formula	case	functional	remark	result
Ge–AlxGa1−xAs (x = 0.625) heterointerface, coherently strained to (110)-oriented Ge	-	HSE06 with spin–orbit coupling	-	hole barrier from Ge into Al0.625Ga0.375As 0.996 eV; calculated band gap Eg of Ge 0.716 eV; calculated band gap Eg of Al0.625Ga0.375As 1.950 eV
hexagonal Ho (10-11)/orthorhombic P (010) interface	-	r²SCAN+rVV10	this method failed a lab check: work of separation	separation work 2.45 J m⁻²
tungsten in silver at 450 K	-	DFT-r2SCAN	-	GB segregation free energy -0.033 eV; E_seg at the most stable site -0.082 eV; volume increase per atom of solute in solid solution -0.340 Å3
P63/mmc Al5C3N(0001) on Pnma Tl2BeF4(100)	-	r²SCAN+rVV10	-	separation work 0.58 J m⁻²; d_min (film–substrate) 1.90 angstrom; interface dipole 0.84 eV
ScPd2Ga/Ge (111)	-	r²SCAN with HSE06 band edges	this method failed its lab check	n-type barrier height 0.34 eV; p-type barrier height 0.32 eV
largely disordered BaOs/a-Al2O3 interface, with 2 interfacial O atoms per nm²	-	DFT-r2SCAN	a learned potential made the glass	workfunction of the detached gate metal 2.308 eV; unrelaxed work of adhesion 2.515 J m⁻²
In in place of Si at the interface of NiSi2(110) on Si(110)	1.59×10¹⁴ per cm²	DFT-HSE06	an idealized interface; the same calculation in r2SCAN failed its lab check	energy of the substitutional solute deep inside the Si region, relative to the primary interface site 1.29 eV; energy at the substitutional site in the third Si atomic layer relative to the main interface site 0.91 eV; ΔE vs. main interface site (Si site, atomic layer 1 of Si) 0.05 eV; total energy with the impurity replacing Si in the first atomic layer of NiSi2 minus that with it at the main interface site 0.00 eV; dopant energy on the Si sublattice deep inside NiSi2, relative to the primary interface site 0.24 eV
cubic PdCu3 (100)/trigonal HfS2 (0001) interface	-	r²SCAN+rVV10	-	d_min (film–substrate) 2.31 angstrom; interface dipole -0.28 eV